r²SCAN predicts that VFeB in Pnma has a net magnetic moment μ of 0.63 Bohr magnetons per atom.

HSE06 predicts that CuIn$_3$Se$_5$ in P1, #1 has a calculated VBM–CBM gap of 1.19 eV. As measured, CuIn3Se5 (phase not stated) has a band gap of 1.18 eV (ordered vacancy compound).

HSE06+D3 predicts that SrZn2P2 in P-3m1 has a ΔH$_f$ of -0.84 eV/atom.

r²SCAN predicts that Pb$_{16}$CoAlO$_{32}$ in P2, #3 (no spin) has a mass per unit volume of 9.05 g/cc, an E$_{coh}$ per atom of 3.96 eV/atom and an electronic density of states at the Fermi level N(E$_F$) of 0.117 per eV per atom.

r²SCAN predicts that MnCoGa in I4mm, #107 has a shear modulus of 71 GPa and a tensile modulus of 186 GPa.

r2SCAN+rVV10 predicts that SiSe (silicon monoselenide) in Cmc2$_1$, #36 has a ΔH$_f$ of -0.33 eV/atom.

r2SCANh gives Ba8CdSn7O16 in Cm a ΔH$_f$ of -2.15 eV/atom.

GW (G0W0 from r2SCAN) gives 8H-silicon carbide a calculated VBM–CBM gap of 3.01 eV. Experiment gives SiC (P63mc) a band gap of 2.86 eV (8H, indirect, exciton gap).

r²SCAN predicts that the (101) surface of NbBe4 in I4/mmm has a surface energy σ of 2.94 J/m2.

HSE06 gives Tm$_2$GeI$_2$ in R-3m, #166 (remark: 4f levels left out) a calculated VBM–CBM gap of 0.53 eV.

r²SCAN gives a Va$_{In}$ (q = 0) center in alpha′-Ag$_3$In in Pm-3m, #221 a ΔM$_{tot}$ per vacancy of 0.00 Bohr magnetons.

r2SCAN+rVV10 predicts that Li$_2$PtSn$_2$ in I4$_1$/amd, #141 has an elongation of the Wulff shape of 1, a particle flatness (Wulff model) of 1.128, a surface area fraction of the dominant form on the equilibrium crystal shape of 31 %, a Wulff-averaged surface energy of 0.91 J/m2, a formation energy of a 5 nm nanoparticle of -0.434 eV/atom and a sphericity (Wulff construction) of 0.95.

r²SCAN predicts that Ag$_2$GeO$_3$ (silver metagermanate) in P2$_1$2$_1$2$_1$, #19 has a net magnetic moment μ of 0.00 Bohr magnetons per atom.

r²SCAN gives TiPd$_4$Zn$_3$ in I4/mmm, #139 a ΔH$_f$ of -0.61 eV/atom.

r²SCAN predicts that the (312) surface of Ni4CuZn3 in I4/mmm (no spin) has a surface energy σ of 2.03 J/m2.

r²SCAN predicts that Sc$_2$Si$_3$ in P-1, #2 has a calculated VBM–CBM gap of 0.00 eV.

r2SCAN+rVV10 predicts that NiCrTe$_4$ in C2/m, #12 has a calculated VBM–CBM gap of 0.00 eV.

GGA-PBEsol predicts that Ca$_3$IrZn$_2$(100) surface in Pnma, #62 has a surface energy σ of 0.69 J/m2.

r²SCAN gives Ag$_2$AuBr$_6$ in P-1, #2 an average volume per atom of 31.8 Å³ per atom.

r²SCAN predicts that Ag$_3$SnTe$_4$(001) surface in I-42m, #121 has a surface energy σ of 0.28 J/m2.

r2SCAN+U gives CaCoGeO$_4$ in Pnma, #62 a mass per unit volume of 4.33 g/cc and an E$_{hull}$ (compound itself excluded from the hull) of -6 meV per atom.

r²SCAN predicts that Cu$_6$ZnAl$_3$ in P3m1, #156 has a shear modulus of 26 GPa and a tensile modulus of 73 GPa.

r2SCAN+rVV10 gives In$_4$SbS$_3$ in I4/mmm, #139 a net magnetic moment μ of 0.00 Bohr magnetons per atom.

r²SCAN gives ThCr2Si2-type NpCo$_2$Si$_2$ a net magnetic moment μ of 0.00 Bohr magnetons per atom.

evGW0 from r2SCAN predicts that aeschynite-type calcium metatantalate has a lowest direct quasiparticle bandgap at the evGW₀ level of 5.84 eV.

r²SCAN gives YB$_5$O$_9$ (yttrium pentaborate) in P2$_1$/c, #14 a net magnetic moment μ of 0.00 Bohr magnetons per atom.

r²SCAN gives Ti5NbC3 in C2/m a surface energy of the most stable facet and termination in the C-rich limit of 2.28 J/m2.

r²SCAN gives CaAl5 in Cmcm a shear modulus of 20 GPa and a tensile modulus of 54 GPa.

r²SCAN gives Y$_3$Fe$_2$Ge$_7$ in Cmmm, #65 a mass per unit volume of 6.62 g/cc, an E$_{hull}$ (compound itself excluded from the hull) of 60 meV per atom, an E$_{coh}$ per atom of 4.55 eV/atom and an electronic density of states at the Fermi level N(E$_F$) of 0.49 per eV per atom.

r²SCAN predicts that delta-tungsten mononitride(10-12) surface in P-6m2, #187 has a surface energy σ of 1.31 J/m2.

r²SCAN gives ScWB$_4$(103) surface in Immm, #71 a surface energy σ of 2.61 J/m2.

r²SCAN predicts that TiNi$_4$As$_2$ in P4$_2$/mnm, #136 has a maximum local moment m$_{max}$ of 0.33 Bohr magnetons, a spontaneous magnetization of 0.10 T, a modulus of the electron spin polarization P(E$_F$) of 6 % and a min(E$_{non}$-FM) − E$_{FM}$ of 5 meV per magnetic atom.